Simulation summary

According to DFT-HSE06, a neutral Ru-on-Ti antisite (site 1 of 4) in Ti4RuNi3Si4 (space group Pm) (24-atom cell, from the pure elements) (remark: doubtful: it includes the strain energy of another functional's geometry) has a formation energy of 0.69 eV.
At the PBEsol+DMFT level, Co2PdSi2 (space group P4/mbm) shows a largest lasting moment of a d shell in the paramagnet of 0.131 μB, a largest instantaneous moment of a d shell of 1.326 μB and a mass enhancement of the quasiparticles of 1.280.
According to WC, hexagonal ScInAl(11-20) surface (space group #187) (11.6-Å-thick slab) has a density of states within about 0.2 eV of the Fermi level of 0.593 states/eV per atom.
According to MACE-MPA-0 (machine-learned potential), rhombohedral Pd<sub>5</sub>Ni (space group #155) has a formation energy of 0.05 eV per atom.
According to PET-OMAD-S (machine-learned potential), the (100) surface of SrRu2GeAs (space group I4mm) (8.5 Å film) has a surface energy of 1.64 J/m².
According to DFT-PBEsol, orthorhombic Cs<sub>2</sub>LiAgBr<sub>2</sub>Cl<sub>2</sub> (space group #25) has an onset of strong absorption (10 per μm) of 4.207 eV, a reflectance at 589 nm of 10.10 %, a refractive index at 589 nm of 1.931, an extinction coefficient at 589 nm of 0.000, a refractive index at 193 nm of 2.464 and an extinction coefficient at 193 nm of 0.739.
According to DFT-r2SCAN, a neutral vacancy on the Si sublattice (site 3 of 3) in trigonal WTiSi<sub>3</sub>C<sub>5</sub> (space group #156) (40-site supercell) has a mean outward shift of the defect site's first shell of neighbours of 0.202 Å and a largest shift of a host atom of 0.265 Å.
According to TASK, In substituting for Cu in CuBC4N4 (space group P-43m) (1 in 4) has a net spin moment of the cell of 2.002 μB.
At the DFT-r2SCAN level, Sr on the Ca site in monoclinic Ca<sub>2</sub>MoO<sub>5</sub> (space group #5) (substituted fraction x = 1/8) shows a computed widest gap near the Fermi level of 3.290 eV and a computed gap between filled and empty levels of 3.290 eV.
At the N12-SX level, CdHg5S6 (space group P1) shows a computed widest gap near the Fermi level of 2.258 eV and a computed gap between filled and empty levels of 2.258 eV.
At the HISS level, tetragonal Pt<sub>3</sub>AuZn<sub>4</sub>(110) surface (space group #123) (6.0-Å-thick slab) shows a work function of 4.72 eV.
According to MACE-MPA-0 (machine-learned potential), a neutral vacancy on the Cu sublattice in orthorhombic Pt<sub>5</sub>Cu (space group #65) (36-atom cell, Pt-rich growth conditions) has a formation energy of 0.83 eV.
According to DFT-PBEsol, orthorhombic BaPbMgF<sub>6</sub> (space group #63) has a hole mass (harmonic mean over directions) of 1.974 m_e.
At the r²SCAN+D3(BJ)-ATM+SOC level, triclinic CdIn<sub>5</sub>Ga<sub>2</sub>As<sub>6</sub>Sb<sub>2</sub> (space group #1) (near configuration) (remark: doubtful: it includes the strain energy of another functional's geometry) shows an interaction energy of the pair (negative for attraction) of 0.120 eV.
At the GW (G₀W₀@r²SCAN) level, a neutral vacancy on the H sublattice in monoclinic HgC<sub>4</sub>N<sub>2</sub>H<sub>4</sub>Br<sub>2</sub> (space group #12) (26-site supercell) shows a computed widest gap near the Fermi level of 3.402 eV and a computed gap between filled and empty levels of 3.402 eV.
According to DFT-PBEsol, Hf on the Y site in rhombohedral Y<sub>2</sub>Fe<sub>3</sub>Al (space group #166) (substituted fraction x = 1/8) has a lattice constant a of 5.104 Å, a lattice constant c of 12.53 Å, a mean distance from the doped site to its 16 nearest neighbours of 2.983 Å and a change in volume per atom of -1.644 %.